{"compound": "reaction Ru(EtCp)(dmpd)* + O* → Ru(cyclo[C(CHCH3)CHCHCHCH])(dmpd)* + OH* on Ru(0001)", "system": "dmpd: 2,4-dimethylpentadienyl", "method": "harmonic transition-state theory on optB88-vdW//rev-vdW-DF2", "remark": "the same calculation in rev-vdW-DF2 missed its lab check on barriers; an adsorbed state has a lower form, perhaps behind a barrier; no saddle, and the path may rise further", "log10 k_fwd (s⁻¹ per site, unit coverages) at 200 °C": -1.5, "log10 k_fwd (s⁻¹ per site, unit coverages) at 300 °C": 0.9, "log10 k_fwd (s⁻¹ per site, unit coverages) at 400 °C": 2.7}
{"compound": "dinickel silicide", "space_group": "Pnma, #62", "system": "vacant Si site (VSi)", "method": "RPBE + dilute-defect thermodynamics", "remark": "the same calculation in r2SCAN missed its lab check on diffusion in compounds", "effective formation energy at 300 °C in the stoichiometric crystal [eV]": 0.85, "Arrhenius formation energy at 300 °C in Ni-rich material (0.2 at.% excess Ni) [eV]": 0.31, "Arrhenius formation energy at 300 °C in Si-rich material (0.2 at.% excess Si) [eV]": 2.44}
{"compound": "reaction SiBr* + H* → HBr* + Si* on Si-terminated C54-TiSi2(111)", "method": "harmonic transition-state theory on optB88-vdW//rev-vdW-DF2", "remark": "the same calculation in rev-vdW-DF2 missed its lab check on barriers; the surface itself rearranges; only an estimate, as no saddle converged", "300 °C reverse rate constant per site at unit coverages, log10(k/s⁻¹)": 9.3}
{"compound": "CH3C(CH2)NCCHN adsorbed on Al/Co-terminated CoAl(110)", "method": "rev-vdW-DF2", "net atoms-in-molecules (AIM) charge of the adsorbate [e]": -2.64, "adsorption-induced work function shift Δφ for a surface area of 0.91 nm² per adsorbate [eV]": -0.66, "harmonic ν_max of the adsorbate [cm-1]": 3027}
{"compound": "the aqueous cleavage of the Ge-O bond of GeH3-OH by HF2⁻", "system": "3 further explicit waters, etchant at 1 mol/L, associative path", "method": "r2SCAN-D4/SMD//B3LYP-D4", "remark": "this method missed its lab check; rough, as its top isn't a saddle", "overall free-energy barrier ΔG‡ (25 °C, largest climb from the reactants or any earlier minimum) [kJ/mol]": 55.6, "log₁₀(k_TST/s⁻¹) per bond (25 °C, [etchant] = 1 M)": 3.1}
{"compound": "Si27C18O45H54 supercell representing low-k OSG (SiCOH) with 2 terminal methyls per 3 Si", "system": "one HCl molecule, at the bottleneck in one periodic cell, closest contact 1.91 Å between H of the gas and O of the glass, opening centred 1.96 Å from the nearest atom of the undisturbed structure", "method": "rev-vdW-DF2 on r2SCAN+rVV10 geometries", "remark": "not checked against measurements; the glass is a bond-switching model; a lower path may be missing", "permeation energy barrier ΔE_perm (top of the easiest pathway through the glass, with the free gas as zero) [eV]": -0.08, "percolation barrier for diffusion through the glass, measured from the deepest site [eV]": 0.33}
{"compound": "otherwise adsorbate-free Si(001)(2×1)", "system": "band of the Ge-Cl stretch of Cl bonded to Ge (one mode per cell) at the reacting site before the step H* + Cl* → HCl(g) (at neighbouring atoms of two dimers in one row (Si-H and Ge-Cl)), A_cell = 2.4 nm²", "method": "PBEsol", "d_avg of the bonds involved in the stretching mode [Å]": 2.200}
{"compound": "a-In–Ga–Zn–O with cation ratio In:Ga:Zn = 2:1:2", "system": "O atom (bonded to 2 In and 1 Zn at 2.15 to 2.16 Å), sample 3, generated by quenching, no defect introduced", "method": "r²SCAN", "remark": "such values missed their lab check; a learned potential made the glass", "¹⁷O QCC (C_Q) [MHz]": 2.96, "asymmetry ηQ of the quadrupole coupling tensor": 0.24}
{"compound": "N(CH3)3 loss from AlH2(N(CH3)3)* to give AlH2* + N(CH3)3* on rhodium (111)", "method": "harmonic transition-state theory on RPBE//rev-vdW-DF2", "remark": "a bond is so stretched that an adsorbate may be little more than its pieces", "300 °C reverse rate constant per site at unit coverages, log10(k/s⁻¹)": 11.2}
{"compound": "ZrO2:Ti (Pca2₁, Ti on 6.25% of cation sites)", "system": "(111) thin film under +2% epitaxial strain, equal biaxial, one Zr30Ti2O64 SQS supercell, single-domain, Cartesian 1 along the longest lattice vector of the polar cell, 3 along +P with fluorite as the zero of polarization", "method": "LDA", "remark": "not checked against measurements", "e33 [C/m²]": -2.15, "e31 [C/m²]": -2.74, "e32 [C/m²]": -2.47, "e15 [C/m²]": -0.51, "e24 [C/m²]": 0.76}
{"compound": "CCH2CHC/Ir(111) adsorption system", "method": "rev-vdW-DF2", "net atoms-in-molecules (AIM) charge of the adsorbate [e]": -0.54, "adsorption-induced work function shift Δφ for a surface area of 1.03 nm² per adsorbate [eV]": -0.74, "harmonic ν_max of the adsorbate [cm-1]": 3051}
{"compound": "RuO2(OH) + OH dissociation channel of the isolated RuO2(OH)2 molecule", "method": "ωB97M-V//ωB97X-D3(BJ)", "remark": "not checked against measurements", "bond dissociation energy (BDE) at 0 K [eV]": 2.71}
{"compound": "W(CO)5···CH3OH precursor complex on the gas-phase oxidative-addition pathway to WH(CH3O)(CO)5", "system": "total electron spin 0", "method": "r2SCAN-D4//ωB97X-D3(BJ)", "remark": "not checked against measurements", "H − H(separated reactants) at 298 K [kJ/mol]": -102.2}
{"compound": "e + C2F5CH=CH2 → F + CF3CFCHCH2+ + 2e (dissociative ionization, gas phase)", "system": "parent molecule: 3,3,4,4,4-pentafluoro-1-butene", "method": "r2SCAN-D4//ωB97X-D3(BJ)", "minimum energy thermochemically required for the reaction at 0 K [eV]": 12.76}
{"compound": "tetragonal (P42/nmc) HfO2 with La on 3.12% of the cation sites and F on 1.56% of the anion sites", "system": "stress-free, one quasi-random Hf31LaO63F cell", "method": "PBEsol", "remark": "not checked against measurements", "shortest edge length of the pseudo-cubic unit cell [Å]": 5.078, "intermediate pseudocubic lattice parameter [Å]": 5.081, "length of the longest pseudocubic cell edge [Å]": 5.183}
{"compound": "polar orthorhombic (Pca21) ZrO2 with Ce on 6.25% of the cation sites", "system": "(111) film at 0% biaxial strain, one quasi-random Zr30Ce2O64 cell", "method": "r2SCAN+rVV10", "effective coordination of Ce atoms": 6.7, "average bond distance of Ce to its bonded neighbors [Å]": 2.266, "effective coordination of Zr atoms": 6.7, "average bond distance of Zr to its bonded neighbors [Å]": 2.149, "effective coordination of O atoms": 3.4, "average bond distance of O to its bonded neighbors [Å]": 2.153}
{"compound": "InGaZnO4 in the amorphous phase", "system": "In atom (bonded to 5 O; to 6 O without the defect; 2.29 Å from the defect) at an O vacancy (charge 0; the missing O was bonded to 3 In and 1 Zn; nearest metals Zn at 1.6 Å, In at 1.6 Å, In at 2.3 Å, In at 2.5 Å and Ga at 3.6 Å)", "method": "r²SCAN", "remark": "such values missed their lab check, which had only other elements; a learned potential made the glass", "nuclear quadrupole interaction constant C_Q(¹¹⁵In) [MHz]": 208, "asymmetry ηQ of the quadrupole coupling tensor": 0.19}
{"compound": "gas-phase reaction Hf(CH3O)(MeCp)2(CH3) + HOSiH2OSiH2OH → Hf(OSiH2OSiH2OH)(CH3O)(MeCp)2 + CH4", "system": "second reactant: a molecular model of a pair of neighbouring silanols; surface modeled: silica", "method": "ωB97X-D3(BJ)", "entropy of activation at 298 K and 1 bar (singlet pathway, from separated reactants) [J/(mol K)]": -246.8, "change in zero-point energy on going from the free reactants to the singlet transition state [kJ/mol]": 5.5}
{"compound": "atomic H adsorbed on Si-terminated tetragonal MoSi2(112) precovered with 3.2 CH per nm²", "system": "lateral cell area: 1.24 nm²", "method": "rev-vdW-DF2", "remark": "this method missed its lab check on clean surfaces", "H2(g)-referenced formation energy [eV]": -0.69, "change in E_ads with respect to the pristine surface (positive = less strongly bound) [eV]": -0.16}
{"compound": "amorphous SiO2 surface bearing 4.1 OH groups per nm²", "system": "reaction CCTBA → Co2(CO)5(C6H10)* + CO (CCTBA = dicobalt hexacarbonyl tert-butylacetylene), 1.45 nm² surface unit cell, gas-phase pressure of 10 Pa", "method": "transition-state theory on optB88-vdW//r2SCAN+rVV10", "remark": "not checked against measurements; one patch of a glass that a learned potential made; the slab has a lower form", "Ea for desorption of the gaseous product (Arrhenius, 250 °C) [eV]": 0.25, "log10 of the rate coefficient for desorption of the gaseous product in s⁻¹ at 250 °C": 11.6}
{"compound": "bare cubic TaN(100), distorted", "system": "Xe atom (bonded to Ta of the surface) of reacted XeF2 (split into Xe (on Ta) and 2 × F (on Ta)), coverage 0.65 per nm²", "method": "RPBE ΔSCF on r2SCAN+rVV10 geometries", "remark": "its lab check passed, but had no case like this; the thin slab distorts; the surface is metastable, as it has a lower form; the slab is probably too thin, so it may be 0.4 eV off; other products may be lower", "Xe 3d5/2 binding energy (referenced to the Fermi level, calibrated to one measured line) [eV]": 671.37}
{"compound": "Al:HfO2 (polar Pca2_1, 12.5% cation substitution, adjacent cation planes ⊥ a filled in sequence, compensating vacancies on 3.12% of O sites)", "system": "Hf28Al4O62 simulation cell under stress-free conditions, homogeneous 180° switching through the Pbcm structure with oxygen crossing the metal-atom planes", "method": "r2SCAN+rVV10", "remark": "not checked against measurements", "ferroelectric switching barrier [meV per formula unit]": 187.5, "energy difference between the reversed and initial states at fixed dopant positions [meV per formula unit]": 42.8, "spontaneous polarisation along c, taken as half the switched charge [μC/cm2]": 82.7}
{"compound": "H3PO4-assisted hydrolysis of the Si–N bond in the silicon oxynitride cluster model Si(OSiH3)(NH2)2-NHSiH3 in aqueous solution", "system": "3 additional explicit water molecules, 1 M etchant, associative pathway, not the lowest path found", "method": "PBE0-D3(BJ)/SMD//B3LYP-D4", "remark": "this method missed its lab check; ωB97M-V's Si-N barriers are far below those from measured etch rates", "overall free-energy barrier ΔG‡ (25 °C, largest climb from the reactants or any earlier minimum) [kJ/mol]": 87.1}
{"compound": "a-In–Ga–Zn–O with cation ratio In:Ga:Zn = 1:3:2", "system": "O atom (neighbours Ga at 1.83 Å (which has 3 O), Zn at 1.88 Å (5 O), In at 2.25 Å (6 O); 2.89 Å from the defect) at an O vacancy (charge +1; the missing O was bonded to 2 Ga and 1 Zn; nearest metals Ga at 1.7 Å, Ga at 1.7 Å, Zn at 2.6 Å, Ga at 3.3 Å and Zn at 3.5 Å)", "method": "r²SCAN", "remark": "a learned potential made the glass; this form is never the stable one in HSE06", "local s spin magnetization inside the PAW sphere [electrons]": 0.004, "np↑ − np↓ within the atomic PAW sphere [electrons]": 0.046}
{"compound": "gas-phase ion-pair formation e⁻ + Mo(NtBu)2Br2 → Mo(NtBu)Br2⁻ + NtBu⁺ (rearranged) + e⁻", "method": "B2GP-PLYP-D3(BJ)//ωB97X-D3(BJ)", "remark": "not checked against measurements; the double hybrid and the other functionals disagree; a ground state's spin is unsure", "minimum energy thermochemically required for the reaction at 0 K [eV]": 9.70}
{"compound": "a single Sb adatom on bare α-Al2O3(0001)", "system": "unreacted with the surface", "method": "r2SCAN+rVV10", "remark": "this method missed its lab check", "single-atom adsorption strength relative to the gas-phase atom (higher = more strongly bound) [eV]": 1.10}
{"compound": "SiF2I2(a) → SiF2I(a) + I(a) on CoSi(100)-Co/Si", "method": "r2SCAN+rVV10//rev-vdW-DF2", "remark": "not checked against measurements; the slab's lower magnetic state isn't used", "reaction energy for separately adsorbed reactants and products [eV]": -1.58}
{"compound": "gas-phase reaction InH2Et → InH2 + Et", "method": "CCSD(T)//PBE0-D3(BJ)", "remark": "not checked against measurements", "BDE at 298 K [kJ/mol]": 248.8}
{"compound": "amorphous In-Zn oxide (In:Zn = 1:3)", "system": "In atom (bonded to 6 O; to 5 O without the defect; 3.05 Å from the defect) at an O vacancy holding one H (charge -1; as H on metal; the missing O was bonded to 3 In and 1 Zn; nearest metals In at 1.7 Å, Zn at 2.0 Å, Zn at 2.2 Å, Zn at 2.7 Å and Zn at 3.0 Å)", "method": "r²SCAN", "remark": "such values missed their lab check, which had only other elements; a learned potential made the glass; it may ionize in a larger cell; metals trap two of the electrons, and in HSE06 such forms are almost never as stable as charge +1", "nuclear quadrupole interaction constant C_Q(¹¹⁵In) [MHz]": 271, "asymmetry ηQ of the quadrupole coupling tensor": 0.55}
{"compound": "clean (111) surface of bixbyite Sc2O3", "system": "reaction Sc* + 3 HCOOH(g) → Sc vacancy holding 3 H + Sc(HCOO)3(g) at a top Sc atom (originally bonded to 5 O), A = 1.67 nm² per surface cell", "method": "rev-vdW-DF2//r2SCAN+rVV10", "remark": "r2SCAN+rVV10 missed its lab check on which materials etch; the last uptake includes an O atom's return to its site", "net reaction energy per atom removed [eV]": -0.44}
{"compound": "atomic N adsorbed on hydroxylated bixbyite Y2O3(111), with 3.1 bridging OH per nm²", "system": "0.52 adsorbates per nm²", "method": "ωB97M-V//r2SCAN+rVV10", "remark": "not checked against measurements; a bond of the surface opens", "adsorption energy, defined as E(adsorbate/surface) − E(surface) − E(free adsorbate) [eV]": -1.85, "E(adsorbate/surface) − E(surface) − ½E(N2) [eV]": 3.16}
{"compound": "non-crystalline Si3N4 with 4.3 surface NH2 and 4.3 surface NH per square nanometer", "system": "reaction RuCpEt(CO)2 → RuC9H10O2* (in which the surface's Si-N bond parts; RuCpEt(CO)2 = dicarbonyl(cyclopentadienyl)(ethyl)ruthenium) at a full inhibitor layer of acetic acid (bound by AcOH + NH2* → C2H3O2* + NH3; 4.3 per nm²), less one molecule per cell,, 1.16 nm² surface unit cell, gas-phase pressure of 10 Pa", "method": "transition-state theory on rev-vdW-DF2//r2SCAN+rVV10", "remark": "not checked against measurements; its edge-sharing tetrahedra may be unusually reactive; one patch of a glass that a learned potential made; the product can fall back, so it assumes a further step that takes 1 s; the slab has a lower form; with estimated vibrations", "base-10 logarithm of the per-site net rate in s⁻¹ at 150 °C, assuming no competing reactions": -12.4, "base-10 logarithm of the per-site net rate in s⁻¹ at 250 °C, assuming no competing reactions": -10.9, "base-10 logarithm of the per-site net rate in s⁻¹ at 350 °C, assuming no competing reactions": -11.4}